DFT results

TASK predicts that a near-interface Ga vacancy with 3 added H in an amorphous Al2O3/amorphous InGa3Zn2O8 stack (d_int = 2.2 Å (in a-InGa3Zn2O8, from interface #1)) (remark: one site in one model; the glass itself may hold the carrier; includes a wider rearrangement of the stack; the same calculation in HSE06 missed its lab check) has a (+3/+2) charge transition level above the a-InGa3Zn2O8 VBM of 0.23 eV. HSE06 hybrid DFT predicts that an O vacancy with added N near the interface of amorphous HfO2 on amorphous InGa3Zn2O8 (0.2 Å into the amorphous HfO2 from interface 1) (remark: one site in one model; one charge is only metastable; the glass itself may hold the carrier; includes a wider rearrangement of the stack; its depth differs with its charge; this method missed its lab check) has a (+2/+1) charge transition level above the a-InGa3Zn2O8 VBM of 3.35 eV and a (+1/0) charge transition level above the a-InGa3Zn2O8 VBM of 3.29 eV.